First-principles data

## orthorhombic intermetallic Sc₂Ag₃Ga₂(100) surface (Cmmm, no. 65), thickness t = 10.3 Å
DFT (r2SCAN) results
surface energy: 1.18 J/m2

## tetragonal Ba₃Ni₂O₆ (barium nickel oxide) (I4/mmm, no. 139), Pt_Ni defect, 1 out of 8
hybrid DFT (HSE06) results
density of states within about 0.4 eV of the Fermi level: 0.210 states/eV per atom
spin polarisation near the Fermi level: 53.65 %
net spin moment of the cell: 10 μB
largest spin moment on one atom: 1.460 μB

## cubic intermetallic MnFeAl₂ (Fm3̄m, no. 225), neutral V_Al defect, simulation box of 32 atoms
r2SCAN+rVV10 results
remark: doubtful
net spin moment of the cell: 40.36 μB

## orthorhombic Rb₂CuCl₂Br₂(110) surface (Cmce, no. 64), thickness t = 9.8 Å
LAK results
electron affinity: 5.29 eV

## tetragonal intermetallic Nb₅Mo₄Al(101) surface (P4/mmm, no. 123), thickness t = 9.5 Å
r2SCAN+SOC results
remark: doubtful: it includes the strain energy of another functional's geometry
surface energy: 2.98 J/m2

## cubic Fe₁₁Si₅ (iron silicide) (Pm3̄m, no. 221)
DFT (PBEsol) results
density of states within about 0.4 eV of the Fermi level: 0.772 states/eV per atom
spin polarisation near the Fermi level: 39.96 %
largest spin moment on one atom: 2.563 μB

## monoclinic intermetallic Ag₂In₃(100) surface (C2/m, no. 12), thickness t = 9.0 Å
HSEsol results
remark: doubtful: it includes the strain energy of another functional's geometry
surface energy: 0.49 J/m2

## monoclinic Nb₂MoCrN₄ (niobium molybdenum chromium nitride) (C2/m, no. 12), neutral Nᵢ defect, simulation box of 32 atoms
BEEF-vdW results
density of states within about 0.4 eV of the Fermi level: 0.280 states/eV per atom
net spin moment of the cell: 0.016 μB
largest spin moment on one atom: 2.250 μB

## tetragonal intermetallic TaCo₈ (I4/mmm, no. 139)
r2SCAN+rVV10 results
energy of formation: 0.01 eV/atom

## tetragonal intermetallic RhCo₂Ni₂Al₅(110) surface (P4/mmm, no. 123), thickness t = 4.0 Å
hybrid DFT (HSE06) results
theoretical band gap: 0.00 eV

## tetragonal PbClI(100) surface (P4/nmm, no. 129), thickness t = 9.5 Å
DFT-LDA results
theoretical band gap: 2.46 eV

## Rb8SiGeO8 (P1)
DFT (r2SCAN) results
remark: doubtful
hole mass (harmonic mean over directions): 6.351 m_e

## monoclinic intermetallic V₉Mo₂(110) surface (C2/m, no. 12), thickness t = 11.9 Å
r2SCAN+SOC results
remark: doubtful: it includes the strain energy of another functional's geometry
surface energy: 2.97 J/m2

## trigonal LaLuO₃ (lanthanum lutetium oxide) (P3m1, no. 156), (112̄0) surface, thickness t = 7.5 Å
DFT (PBEsol) results
ionization energy: 4.20 eV

## triclinic intermetallic PdFeCu₃Ni₂ (P1, no. 1)
DFT (r2SCAN) results
volume: 11.8 Å³/atom

## hexagonal Mn₄AlC₂As (P6̄m2, no. 187)
DFT (r2SCAN) results
remark: doubtful
volume: 11.4 Å³/atom

## In3GaAl2N6 (C2)
hybrid DFT (HSE06) results
shortest distance between two atoms: 1.883 Å

## RuRh5Al6 (Immm), (001) surface, 18.9 Å film
hybrid DFT (HSE06) results
theoretical band gap: 0.00 eV

## tetragonal intermetallic RbMg₄Bi₃ (P4/mmm, no. 123), Ba_Rb defect, 1 out of 4
DFT (r2SCAN) results
lattice constant a: 4.791 Å
lattice constant c: 11.24 Å
mean distance from the doped site to its 20 nearest neighbours: 4.324 Å
change in volume per atom: -2.030 %

## Tl2ZrF6 (P-3m1), (10-10) surface, 21.0 Å film
hybrid DFT (HSE06) results
theoretical smallest direct gap: 6.440 eV

## tetragonal intermetallic VW₂Cr₃(110) surface (P4/mmm, no. 123), thickness t = 6.3 Å
DFT (r2SCAN) results
surface energy: 3.56 J/m2

## monoclinic intermetallic Mg₃Y₄Ru₂ (P2/m, no. 10), neutral Ru_Mg defect (10-fold site), simulation box of 36 atoms
DFT (r2SCAN) results
density of states within about 0.4 eV of the Fermi level: 0.729 states/eV per atom

## hexagonal intermetallic MgGdAg (P6̄2m, no. 189)
PBEsol+SOC results
remark: not the ground state
theoretical band gap: 0.00 eV

## orthorhombic TaIrSi (tantalum iridium silicide) (Pnma, no. 62), Pb_Ta defect, 1 out of 8
optB88-vdW results
density of states within about 0.4 eV of the Fermi level: 0.413 states/eV per atom

## tetragonal intermetallic BaMg₂AgGa (I4mm, no. 107), neutral V_Ba defect, simulation box of 25 atoms
r2SCAN+D3(BJ)-ATM results
density of states within about 0.4 eV of the Fermi level: 0.566 states/eV per atom

## Pt5AlSn (P4/mmm), neutral Sn-on-Pt antisite (11-fold site), 28-atom cell
DFT (r2SCAN) results
mean outward shift of the defect site's first shell of neighbours: 0.003 Å
largest shift of a host atom: 0.325 Å

## InGeI3 (Cmcm), (110) surface, 4.1 Å film
DFT-LDA results
remark: doubtful: the cell's symmetry or starting geometry may have kept it from a lower structure
theoretical smallest direct gap: 1.163 eV

## rhombohedral intermetallic Pt₃Cu₄ (R3, no. 146), neutral V_Cu defect (site 1 of 2), simulation box of 28 atoms
mBEEF results
density of states within about 0.4 eV of the Fermi level: 0.750 states/eV per atom

## AgMnSe2 (P-3m1)
hybrid DFT (HSE06) results
largest spin moment on one atom: 4.379 μB

## orthorhombic intermetallic Sc₆NiZn₅(010) surface (Cmmm, no. 65), thickness t = 13.9 Å
hybrid DFT (HSE06) results
density of states within about 0.2 eV of the Fermi level: 0.485 states/eV per atom

## Sc6Ru5Ag (Immm), (001) surface, 20.2 Å film
WC results
density of states within about 0.2 eV of the Fermi level: 0.650 states/eV per atom

## orthorhombic intermetallic Fe₂Pt₃Al(010) surface (Cmmm, no. 65), thickness t = 17.5 Å
HISS results
theoretical band gap: 0.00 eV